Computed values

DFT-r2SCAN predicts that SrCa2Zn5Ga4 (C2) has a longitudinal sound speed in the polycrystalline material of 4.436 km s⁻¹, a transverse elastic wave velocity in the polycrystal of 2.579 km s⁻¹ and a Debye temperature Θ_D from the average sound velocity of 317.7 K. DFT-PBEsol gives Sn2SO3 (R-3m) a longitudinal sound speed in the polycrystalline material of 5.105 km s⁻¹, a transverse elastic wave velocity in the polycrystal of 2.932 km s⁻¹ and a Debye temperature Θ_D from the average sound velocity of 380.9 K. vdW-DF predicts that Mg2Si (Fm-3m) has a longitudinal sound speed in the polycrystalline material of 7.692 km s⁻¹, a transverse elastic wave velocity in the polycrystal of 4.874 km s⁻¹ and a Debye temperature Θ_D from the average sound velocity of 568.2 K. In the lab, it shows a Debye temperature of 450 K (300 K). DFT-PBEsol gives FePt2Ni (I-4m2) a longitudinal sound speed in the polycrystalline material of 4.749 km s⁻¹, a transverse elastic wave velocity in the polycrystal of 2.342 km s⁻¹ and a Debye temperature Θ_D from the average sound velocity of 331.2 K. DFT-PBEsol gives MnFeB3 (Cmcm) a longitudinal sound speed in the polycrystalline material of 9.093 km s⁻¹, a transverse elastic wave velocity in the polycrystal of 5.279 km s⁻¹ and a Debye temperature Θ_D from the average sound velocity of 891.7 K. DFT-PBEsol predicts that Al3BAs3P (Cm) has a longitudinal sound speed in the polycrystalline material of 6.452 km s⁻¹, a transverse elastic wave velocity in the polycrystal of 3.686 km s⁻¹ and a Debye temperature Θ_D from the average sound velocity of 450.9 K. DFT-PBEsol predicts that Ta3V3Si2 (R32) has a longitudinal sound speed in the polycrystalline material of 5.315 km s⁻¹, a transverse elastic wave velocity in the polycrystal of 2.624 km s⁻¹ and a Debye temperature Θ_D from the average sound velocity of 359.6 K. DFT-PBEsol predicts that Y3ScIn2N6 (Pmmm) has a longitudinal sound speed in the polycrystalline material of 7.043 km s⁻¹, a transverse elastic wave velocity in the polycrystal of 4.122 km s⁻¹ and a Debye temperature Θ_D from the average sound velocity of 575.2 K. SevenNet-0 (machine-learned potential) gives A15 V3Ni a longitudinal sound speed in the polycrystalline material of 5.595 km s⁻¹, a transverse elastic wave velocity in the polycrystal of 2.475 km s⁻¹ and a Debye temperature Θ_D from the average sound velocity of 355.4 K. DFT-PBEsol predicts that NbMoCr3C2 (Cm) has a longitudinal sound speed in the polycrystalline material of 7.708 km s⁻¹, a transverse elastic wave velocity in the polycrystal of 4.096 km s⁻¹ and a Debye temperature Θ_D from the average sound velocity of 621.6 K. DFT-PBEsol gives Fe10Si (C2/m) a longitudinal sound speed in the polycrystalline material of 6.603 km s⁻¹, a transverse elastic wave velocity in the polycrystal of 3.549 km s⁻¹ and a Debye temperature Θ_D from the average sound velocity of 534.1 K. MACE-MPA-0+D3(BJ) (machine-learned potential) gives Al2InSi3C3N3 (P31m) a longitudinal sound speed in the polycrystalline material of 9.096 km s⁻¹, a transverse elastic wave velocity in the polycrystal of 5.242 km s⁻¹ and a Debye temperature Θ_D from the average sound velocity of 779.0 K.